We ran r²SCAN+rVV10 on Ra3SrTi4O12 in I4mm and found that its formation enthalpy is -3.4 eV atom⁻¹.